Q: What does HLE16 give for GaAsO$_{3}$ [R3m]?
A: The hole effective mass (harmonic mean over directions) is 2.012 m_e.

Task: estimate the r²SCAN result for SrPbF$_{6}$ [R$\bar{3}$m] (remark: doubtful).
Answer: hole effective mass (harmonic mean over directions) 2.836 m_e

Q: What does GGA-PBEsol give for ScAl$_{2}$N$_{3}$ [I$\bar{4}$m2] (remark: doubtful)?
A: The hole effective mass (harmonic mean over directions) is 1.764 m_e.

Q: What does GGA-PBEsol give for TiSiO$_{4}$ [Cmmm]?
A: The hole effective mass (harmonic mean over directions) is 1.778 m_e, the polycrystalline shear modulus in the Voigt-Reuss-Hill approximation is 149.7 GPa, the Young's modulus (Voigt–Reuss–Hill average) is 375.9 GPa, the Poisson's ratio (Voigt–Reuss–Hill average) is 0.256 and the polycrystalline longitudinal elastic wave velocity v$_{l}$ is 10.36 km s⁻¹.

Task: estimate the LAK result for Al4AsSb3 [Pmm2] (remark: doubtful).
Answer: hole effective mass (harmonic mean over directions) 0.234 m_e

Q: What does r²SCAN+rVV10+SOC give for SrCaNCl [P$\bar{3}$m1] (remark: doubtful)?
A: The hole effective mass (harmonic mean over directions) is 4.452 m_e.

Task: estimate the rSCAN result for SrZrO$_{2}$Te [P4mm] (remark: doubtful).
Answer: hole effective mass (harmonic mean over directions) 0.790 m_e

Task: estimate the GGA-PBEsol result for RbAuS$_{2}$ [P4/mbm] (remark: doubtful).
Answer: hole effective mass (harmonic mean over directions) 7.204 m_e

Q: What does GGA-PBEsol give for CsMg2Cd2As3 [Pmmm]?
A: The hole effective mass (harmonic mean over directions) is 0.196 m_e, the polycrystalline shear modulus in the Voigt-Reuss-Hill approximation is 18.71 GPa, the Young's modulus (Voigt–Reuss–Hill average) is 46.47 GPa, the Poisson's ratio (Voigt–Reuss–Hill average) is 0.242 and the polycrystalline longitudinal elastic wave velocity v$_{l}$ is 3.337 km s⁻¹.

Task: estimate the GLLB-SC result for BaSrCa$_{2}$Sn$_{2}$ [Pmn2$_{1}$].
Answer: hole effective mass (harmonic mean over directions) 0.396 m_e

Task: estimate the GGA-PBEsol result for Sr$_{2}$Au$_{2}$AsPO$_{8}$ [Amm2].
Answer: hole effective mass (harmonic mean over directions) 1.133 m_e

Task: estimate the r²SCAN result for ZnAu2GeS2Se2 [C2].
Answer: hole effective mass (harmonic mean over directions) 0.316 m_e

Q: What does r²SCAN+SOC give for Sr2YAgS4 [P2/m]?
A: The hole effective mass (harmonic mean over directions) is 0.628 m_e.

Q: What does BLYP give for CsRbK$_{2}$CdAs$_{2}$ [R3m]?
A: The hole effective mass (harmonic mean over directions) is 1.439 m_e.

Q: What does GGA-PBEsol give for CsTlSnCl$_{5}$Br [Imm2] (remark: doubtful)?
A: The hole effective mass (harmonic mean over directions) is 1.267 m_e.

Q: What does r²SCAN give for ordered InP$_{0.8}$As$_{0.2}$ [I$\bar{4}$m2]?
A: The hole effective mass (harmonic mean over directions) is 0.139 m_e.

Q: What does vdW-DF-cx give for CdHgZn$_{2}$S$_{4}$ [P$\bar{4}$2m]?
A: The hole effective mass (harmonic mean over directions) is 0.266 m_e.

Task: estimate the DFT-LDA result for Tl2CdGeS4 [I-42m].
Answer: hole effective mass (harmonic mean over directions) 0.559 m_e, polycrystalline shear modulus in the Voigt-Reuss-Hill approximation 13.67 GPa, Young's modulus (Voigt–Reuss–Hill average) 36.75 GPa, single-crystal elastic constant C11 59.81 GPa and single-crystal elastic constant C12 23.80 GPa

Task: estimate the SCAN+rVV10 result for In2ScAsS3 [Cm] (remark: doubtful).
Answer: hole effective mass (harmonic mean over directions) 0.637 m_e

Q: What does rVV10 give for LiRhF$_{4}$ [Cmmm] (remark: doubtful)?
A: The hole effective mass (harmonic mean over directions) is 4.276 m_e.

Task: estimate the r²SCAN result for Ag$_{2}$SnF$_{6}$ [P$\bar{3}$1m] (remark: doubtful).
Answer: hole effective mass (harmonic mean over directions) 2.886 m_e

Q: What does OFR2 give for Ag2RaSiS4 [I-42m]?
A: The hole effective mass (harmonic mean over directions) is 0.560 m_e.

Task: estimate the GGA-PBEsol result for CsH$_{2}$P [Cm].
Answer: hole effective mass (harmonic mean over directions) 0.567 m_e, polycrystalline shear modulus in the Voigt-Reuss-Hill approximation 9.14 GPa, Young's modulus (Voigt–Reuss–Hill average) 22.35 GPa, Poisson's ratio (Voigt–Reuss–Hill average) 0.223 and polycrystalline longitudinal elastic wave velocity v$_{l}$ 2.781 km s⁻¹

Q: What does MVS give for In2S2BrI [Pmm2] (remark: doubtful)?
A: The hole effective mass (harmonic mean over directions) is 0.661 m_e.

Task: estimate the optB88-vdW result for Sr$_{2}$CuO$_{2}$Cl [R$\bar{3}$m] (remark: doubtful).
Answer: hole effective mass (harmonic mean over directions) 8.359 m_e

Q: What does vdW-DF2 give for Cs$_{2}$RbTlF$_{4}$ [P2/m] (remark: doubtful)?
A: The hole effective mass (harmonic mean over directions) is 1.705 m_e.

Task: estimate the SG4 result for SnPbAuI$_{7}$ [P1] (remark: doubtful).
Answer: hole effective mass (harmonic mean over directions) 0.730 m_e

Task: estimate the TASK result for LaHI$_{2}$ [R3m].
Answer: hole effective mass (harmonic mean over directions) 1.503 m_e

Task: estimate the GGA-PBEsol result for Rb$_{2}$K$_{3}$NaF$_{6}$ [C2] (remark: doubtful).
Answer: hole effective mass (harmonic mean over directions) 4.915 m_e

Q: What does GGA-PBEsol give for MgLaAuP2 [P3m1]?
A: The hole effective mass (harmonic mean over directions) is 0.288 m_e, the polycrystalline shear modulus in the Voigt-Reuss-Hill approximation is 42.79 GPa, the Young's modulus (Voigt–Reuss–Hill average) is 109.9 GPa, the single-crystal elastic constant C11 is 161.5 GPa and the single-crystal elastic constant C12 is 51.84 GPa.

Q: What does r²SCAN+D3(BJ) give for BaSrBiTaO6 [Cm]?
A: The hole effective mass (harmonic mean over directions) is 0.483 m_e.

Task: estimate the GGA-PBEsol result for Sc$_{2}$NaCuO$_{4}$ [R$\bar{3}$m] (1/1 SL) (remark: doubtful).
Answer: hole effective mass (harmonic mean over directions) 5.631 m_e